{"formula": "Y3Ag", "sg": "Pnma", "xc": "DFT-r2SCAN", "Im ε_inter at ħω = 0.5 eV": 48, "Im ε_inter at ħω = 0.75 eV": 35, "Im ε_inter at ħω = 1 eV": 32, "Im ε_inter at ħω = 1.25 eV": 30, "Im ε_inter at ħω = 1.5 eV": 25, "Im ε_inter at ħω = 2 eV": 19}
{"formula": "SrFe3Ge2", "sg": "P63/mmc", "xc": "DFT-r2SCAN", "Im ε_inter at ħω = 0.5 eV": 49, "Im ε_inter at ħω = 0.75 eV": 26, "Im ε_inter at ħω = 1 eV": 20, "Im ε_inter at ħω = 1.25 eV": 16, "Im ε_inter at ħω = 1.5 eV": 20, "Im ε_inter at ħω = 2 eV": 8.8}
{"formula": "Zr4SnC2Bi", "sg": "P-6m2", "xc": "DFT-r2SCAN", "Im ε_inter at ħω = 3 eV": 12, "Im ε_inter at ħω = 5 eV": 11}
{"formula": "LaPtSiN", "sg": "P4/nmm", "xc": "DFT-r2SCAN", "Im ε_inter at ħω = 3 eV": 7.0, "Im ε_inter at ħω = 5 eV": 7.6}
{"formula": "BaAuIn", "sg": "P-6m2", "xc": "DFT-r2SCAN", "Im ε_inter at ħω = 3 eV": 2.4, "Im ε_inter at ħω = 5 eV": 6.1}
{"formula": "Ca4InGe", "sg": "C2/c", "xc": "DFT-r2SCAN", "Im ε_inter at ħω = 3 eV": 6.3, "Im ε_inter at ħω = 5 eV": 5.1}
{"formula": "NbPd2Pt9", "sg": "P4/mmm", "xc": "DFT-r2SCAN", "Im ε_inter at ħω = 3 eV": 16, "Im ε_inter at ħω = 5 eV": 5.5}
{"formula": "NbPtCuZn", "sg": "F-43m", "xc": "DFT-r2SCAN", "Im ε_inter at ħω = 0.5 eV": 2.1, "Im ε_inter at ħω = 0.75 eV": 17, "Im ε_inter at ħω = 1 eV": 21, "Im ε_inter at ħω = 1.25 eV": 35, "Im ε_inter at ħω = 1.5 eV": 49, "Im ε_inter at ħω = 2 eV": 23}
{"formula": "PtAg3", "sg": "R-3m", "xc": "DFT-r2SCAN", "Im ε_inter at ħω = 3 eV": 7.3, "Im ε_inter at ħω = 5 eV": 4.8}
{"formula": "MoSi", "sg": "Cmcm", "xc": "DFT-r2SCAN", "Im ε_inter at ħω = 3 eV": 12, "Im ε_inter at ħω = 5 eV": 14}
{"formula": "ordered SrSn0.25Si0.75", "sg": "Pmm2", "xc": "DFT-r2SCAN", "Im ε_inter at ħω = 3 eV": 13, "Im ε_inter at ħω = 5 eV": 5.9}
{"formula": "Mg2TiNbN4", "sg": "P2/m", "xc": "DFT-r2SCAN", "Im ε_inter at ħω = 0.5 eV": 2.4, "Im ε_inter at ħω = 0.75 eV": 1.7, "Im ε_inter at ħω = 1 eV": 0.34, "Im ε_inter at ħω = 1.25 eV": 0.13, "Im ε_inter at ħω = 1.5 eV": 0.16, "Im ε_inter at ħω = 2 eV": 0.76}
{"formula": "Au3Sn2", "sg": "P-3m1", "xc": "DFT-r2SCAN", "Im ε_inter at ħω = 3 eV": 8.0, "Im ε_inter at ħω = 5 eV": 3.9}
{"formula": "HoRh3B2", "sg": "P6/mmm", "xc": "DFT-r2SCAN", "Im ε_inter at ħω = 0.5 eV": 44, "Im ε_inter at ħω = 0.75 eV": 39, "Im ε_inter at ħω = 1 eV": 27, "Im ε_inter at ħω = 1.25 eV": 26, "Im ε_inter at ħω = 1.5 eV": 26, "Im ε_inter at ħω = 2 eV": 15}
{"formula": "Ca3Au7Ga4", "sg": "C2/m", "xc": "DFT-r2SCAN", "Im ε_inter at ħω = 0.5 eV": 108, "Im ε_inter at ħω = 0.75 eV": 60, "Im ε_inter at ħω = 1 eV": 37, "Im ε_inter at ħω = 1.25 eV": 26, "Im ε_inter at ħω = 1.5 eV": 24, "Im ε_inter at ħω = 2 eV": 16}
{"formula": "Ta3W", "sg": "Cmmm", "xc": "DFT-r2SCAN", "Im ε_inter at ħω = 0.5 eV": 59, "Im ε_inter at ħω = 0.75 eV": 23, "Im ε_inter at ħω = 1 eV": 13, "Im ε_inter at ħω = 1.25 eV": 11, "Im ε_inter at ħω = 1.5 eV": 9.8, "Im ε_inter at ħω = 2 eV": 15}
{"formula": "WRu2Ir", "sg": "Cmcm", "xc": "DFT-r2SCAN", "Im ε_inter at ħω = 0.5 eV": 104, "Im ε_inter at ħω = 0.75 eV": 49, "Im ε_inter at ħω = 1 eV": 33, "Im ε_inter at ħω = 1.25 eV": 35, "Im ε_inter at ħω = 1.5 eV": 39, "Im ε_inter at ħω = 2 eV": 37}
{"formula": "UNiGa5", "sg": "P4/mmm", "xc": "DFT-r2SCAN", "Im ε_inter at ħω = 0.5 eV": 44, "Im ε_inter at ħω = 0.75 eV": 34, "Im ε_inter at ħω = 1 eV": 37, "Im ε_inter at ħω = 1.25 eV": 34, "Im ε_inter at ħω = 1.5 eV": 31, "Im ε_inter at ħω = 2 eV": 30}
{"formula": "Y3PtZn3Si2", "sg": "P-62m", "xc": "DFT-r2SCAN", "Im ε_inter at ħω = 3 eV": 16, "Im ε_inter at ħω = 5 eV": 9.2}
{"formula": "Y6SnP2Te3", "sg": "C2/m", "xc": "r²SCAN+rVV10", "Im ε_inter at ħω = 3 eV": 7.7, "Im ε_inter at ħω = 5 eV": 9.5}
{"formula": "CaAu8In3", "sg": "R3m", "xc": "DFT-r2SCAN", "Im ε_inter at ħω = 0.5 eV": 106, "Im ε_inter at ħω = 0.75 eV": 50, "Im ε_inter at ħω = 1 eV": 32, "Im ε_inter at ħω = 1.25 eV": 32, "Im ε_inter at ħω = 1.5 eV": 26, "Im ε_inter at ħω = 2 eV": 15}
{"formula": "Mg4RhPd2", "sg": "Cmmm", "xc": "DFT-r2SCAN", "Im ε_inter at ħω = 3 eV": 7.6, "Im ε_inter at ħω = 5 eV": 3.4}
{"formula": "Rh4BeSi2", "sg": "P4/mmm", "xc": "DFT-r2SCAN", "Im ε_inter at ħω = 0.5 eV": 20, "Im ε_inter at ħω = 0.75 eV": 14, "Im ε_inter at ħω = 1 eV": 15, "Im ε_inter at ħω = 1.25 eV": 14, "Im ε_inter at ħω = 1.5 eV": 13, "Im ε_inter at ħω = 2 eV": 14}
{"formula": "Pd3Au3InAl2", "sg": "P-62m", "xc": "DFT-r2SCAN", "Im ε_inter at ħω = 3 eV": 9.9, "Im ε_inter at ħω = 5 eV": 6.7}